First-principles data

- near-interface Ge dangling bond (back bonds: 2 Ge, 1 O) in Al2O3 on Ge(001), 0.3 Å into the Ge from interface 2, the lower (001) face of Ge against Al2O3, total charge +1, reaction: Ge-H → bare Ge + H in a nearby bond: r2SCAN meta-GGA (remark: one path at one site in one model; a route with other bond changes is lower; a carrier stays in the bands, so the reacting atoms have another charge; not checked against measurements) barrier for the forward reaction 1.78 eV, reverse barrier 0.37 eV
- an N dangling bond (backed by two Si) near the interface of nitrided SiO2 on Si0.75Ge0.25(110) strained to Si, 0.3 Å into the amorphous SiO2 from interface 2, total charge 0, reaction: N• + H2 → N-H + H: LC-ωPBE (remark: one path at one site in one model; the released atom ends up bonded, not free; the reactants have a lower arrangement; not checked against measurements) barrier for the forward reaction 0.52 eV, ΔE_rxn -1.18 eV
- Si dangling bond backed by two C and one N near the nitrided SiO2/4H-SiC(11-20) interface, 0.6 Å into the 4H-SiC from interface 2, total charge 0, reaction: Si• + HF → Si-F + H: HISS (remark: one path at one site in one model; not checked against measurements) barrier for the forward reaction 0.88 eV, reverse barrier 1.86 eV, ΔE_rxn -0.98 eV
- near-interface Si dangling bond (back bonds: 2 Si, 1 O) in HfO2 on Si(001), 0.4 Å into the Si from interface 1, the upper (001) face of Si against HfO2, total charge 0, reaction: Si• + H2 → Si-H + H: r2SCAN+rVV10 (remark: one path at one site in one model; the released atom ends up bonded, not free; the same calculation in HSE06 missed its lab check) barrier for the forward reaction 0.70 eV
- O vacancy near the interface of SiO2 on the polar faces of GaN, 1.2 Å into the amorphous SiO2 from interface 1, the Ga face, (0001), of GaN against SiO2, total charge +1, reaction: H in the O vacancy → the vacancy + H on a nearby anion: HISS (remark: one path at one site in one model; not checked against measurements) barrier for the forward reaction 2.70 eV
- an N dangling bond (backed by three Ga) near the interface of Al2SiO5 on GaN(0001), 1.1 Å into the GaN from interface 2, the N face, (000-1), of GaN against Al2SiO5, total charge 0, reaction: N• + H2 → N-H + H: LC-ωPBE (remark: one path at one site in one model; the start was held apart, and is no minimum; the released atom ends up bonded, not free; a doubtful saddle; no saddle lies above both ends; not checked against measurements) barrier for the forward reaction 0.00 eV
- non-defect Si–Si bond near the interface of Si(001) covered by Si4O5N2, 0.1 Å into the amorphous Si4O5N2 from interface 2, total charge 0, reaction: Si-Si + H2 → Si-H + H-Si: r2SCAN meta-GGA (remark: one path at one site in one model; more than one step, with one saddle converged; not checked against measurements) barrier for the forward reaction 2.07 eV, reverse barrier 0.96 eV
- V_O near the a-HfO2/a-InGa3Zn2O8 interface, 1.0 Å into the amorphous HfO2 from interface 1, total charge +1, reaction: H in the O vacancy → the vacancy + H on a nearby anion: HSE06 hybrid DFT (remark: one path at one site in one model; not checked against measurements) barrier for the forward reaction 2.48 eV
- an O vacancy near the interface of amorphous HfO2 on amorphous InGaZnO4, 2.4 Å into the amorphous InGaZnO4 from interface 1, total charge +2, reaction: H in the O vacancy + H on a nearby anion → the vacancy + H2: HSE06 hybrid DFT (remark: one path at one site in one model; not checked against measurements) barrier for the forward reaction 1.00 eV, reverse barrier 0.57 eV, ΔE_rxn 0.43 eV
- Si dangling bond (three O back bonds) near the SiO2/Si(001) interface (model 2), 2.6 Å into the amorphous SiO2 from interface 1, total charge 0, reaction: Si-H → bare Si + H on a nearby anion: r2SCAN meta-GGA (remark: one path at one site in one model; the same calculation in HSE06 missed its lab check) barrier for the forward reaction 3.59 eV
- V_N near the Al2O3/GaN(0001) interface, 1.5 Å into the GaN from interface 1, the Ga face, (0001), of GaN against Al2O3, total charge +1, reaction: the N vacancy + H2 → 2 H on its cations: r2SCAN meta-GGA (remark: one path at one site in one model; not checked against measurements) barrier for the forward reaction 0.81 eV, reverse barrier 1.79 eV, ΔE_rxn -0.98 eV
- V_O near the a-Al2O3/a-In3GaZn2O8 interface, 0.6 Å into the amorphous In3GaZn2O8 from interface 2, total charge +1, reaction: H in the O vacancy → the vacancy + H on a nearby anion: HSE06 hybrid DFT (remark: one path at one site in one model; not checked against measurements) barrier for the forward reaction 1.57 eV
- V_O near the a-Al2O3/a-InGa3Zn2O8 interface, 2.3 Å into the amorphous InGa3Zn2O8 from interface 2, total charge +2, reaction: H in the O vacancy + H on a nearby anion → the vacancy + H2: HSE06 hybrid DFT (remark: one path at one site in one model; the H2 is bound to the site; may include a change elsewhere in the stack; more than one step, with one saddle converged; the reactants have a lower arrangement; not checked against measurements) barrier for the forward reaction 1.49 eV
- an N dangling bond (backed by two Si) near the interface of Si3N4 on the polar faces of Al0.25Ga0.75N, 3.3 Å into the amorphous Si3N4 from interface 1, the metal face, (0001), of Al0.25Ga0.75N against Si3N4, total charge 0, reaction: N-H + H′2 → N-H′ + HH′: HISS (remark: one path at one site in one model; not checked against measurements) barrier for the forward reaction 2.06 eV, reverse barrier 2.06 eV, ΔE_rxn 0.00 eV
- V_O near the a-HfO2/a-In3GaZn2O8 interface, 6.0 Å into the amorphous HfO2 from interface 2, total charge +1, reaction: H in the O vacancy → the vacancy + H on a nearby anion: HISS (remark: one path at one site in one model; may include a change elsewhere in the stack; not checked against measurements) barrier for the forward reaction 3.04 eV
- V_O near the a-Al2O3/a-InGaZnO4 interface, 1.6 Å into the amorphous InGaZnO4 from interface 2, total charge +1, reaction: H in the O vacancy → the vacancy + H on a nearby anion: HSE06 hybrid DFT (remark: one path at one site in one model; not checked against measurements) barrier for the forward reaction 1.55 eV
- a Ge dangling bond (backed by two Ge and one O) near the interface of GeO2 on Ge(001), 0.9 Å into the Ge from interface 1, total charge 0, reaction: Ge-H + H2O → Ge-OH + H2: r2SCAN meta-GGA (remark: one path at one site in one model; an end point may not be fully relaxed; more than one step, with one saddle converged; the path dips below its start; not checked against measurements) barrier for the forward reaction 0.87 eV
- O vacancy close to the o-Hf0.5Zr0.5O2(100)/a-SiO2 heterointerface, 1.8 Å into the amorphous SiO2 from interface 1, total charge 0, reaction: Si-Si + a free H atom → Si• + H-Si, or a bridge of H: LC-ωPBE (remark: one path at one site in one model; an end point may not be fully relaxed; may include a change elsewhere in the stack; not checked against measurements) barrier for the forward reaction 0.06 eV
- O vacancy close to the o-HfO2(100)/a-SiO2 heterointerface, 0.7 Å into the orthorhombic HfO2 from interface 1, total charge 0, reaction: among the atoms of the O vacancy + H2, a step that breaks O-Si and forms Hf-O and Hf-H: RPBE (remark: one path at one site in one model; a more direct path may be much lower; the start was held apart, and is no minimum; a doubtful saddle; no saddle lies above both ends; not checked against measurements) barrier for the forward reaction 0.00 eV
- oxygen vacancy near the a-SiO2/a-InGaZnO4 interface (model 2), 1.2 Å into the amorphous InGaZnO4 from interface 1, total charge +1, reaction: H in the O vacancy → the vacancy + H on a nearby anion: HISS (remark: one path at one site in one model; not checked against measurements) barrier for the forward reaction 1.50 eV
- normal O site near the interface of an amorphous HfO2 film on amorphous In2O3, 2.0 Å into the amorphous HfO2 from interface 1, total charge +1, reaction: O-H → H on another O, sought towards the channel's middle: HISS (remark: one path at one site in one model; an end point may not be fully relaxed; not checked against measurements) barrier for the forward reaction 0.38 eV, reverse barrier 1.56 eV, ΔE_rxn -1.18 eV
- Ga3≡N• dangling bond near the Si3N4/polar GaN interfaces, 0.9 Å into the GaN from interface 2, the N face, (000-1), of GaN against Si3N4, total charge 0, reaction: N-H + H′2 → N-H′ + HH′: RPBE (remark: one path at one site in one model; not checked against measurements) barrier for the forward reaction 2.10 eV, reverse barrier 1.38 eV, ΔE_rxn 0.72 eV
- Si dangling bond (back-bonded to two Ge and one Si) near the HfO2/SiO2/Si0.75Ge0.25(001) interface with Si0.75Ge0.25 strained to Si, 0.6 Å into the Si0.75Ge0.25 from interface 4, the lower (001) face of Si0.75Ge0.25 against SiO2, total charge 0, reaction: Si• + NH3 → Si-NH2 + H: HISS (remark: one path at one site in one model; the bonds that change differ from those named; the released atom ends up bonded, not free; not checked against measurements) barrier for the forward reaction 1.47 eV, reverse barrier 0.57 eV, ΔE_rxn 0.90 eV
- As dangling bond with one As, one Ga and one In back-bond near the Al2O3/As-terminated In0.5Ga0.5As(001) interface, 1.4 Å into the In0.5Ga0.5As from interface 2, the lower As-terminated (001) face of In0.5Ga0.5As against Al2O3, total charge 0, reaction: As• + NH3 → As-NH2 + H: RPBE (remark: one path at one site in one model; the bonds that change differ from those named; the released atom ends up bonded, not free; not checked against measurements) barrier for the forward reaction 0.88 eV